CdZn3Te4 (P-43m) by r2SCAN0 -> calculated band gap 2.97 eV